Simulation summary

derived from r2SCAN, and from the RPA on the lowest face (on RPBE's orbitals, with r2SCAN's relaxation) run on ordered Mg0.5Zn0.5S [P-4m2] finished: Griffith fracture toughness (RPA) = 0.3 MPa √m
derived from r2SCAN, and from the RPA on the lowest face (on RPBE's orbitals, with r2SCAN's relaxation) run on GeN2Zn [P-4m2] finished: Griffith fracture toughness (RPA) = 1.03 MPa √m
derived from r2SCAN, and from the RPA on the lowest face (on RPBE's orbitals, with r2SCAN's relaxation) run on AlBe4Ir [F-43m] finished: Griffith fracture toughness (RPA) = 1.39 MPa √m
derived from r2SCAN, and from the RPA on the lowest face (on RPBE's orbitals, with r2SCAN's relaxation) run on FeMnSiV [F-43m] finished: Griffith fracture toughness (RPA) = 1.60 MPa √m
derived from r2SCAN, and from the RPA on the lowest face (on RPBE's orbitals, with r2SCAN's relaxation) run on Ba3F2O5Y2 [I4/mmm] finished: Griffith fracture toughness (RPA) = 0.3 MPa √m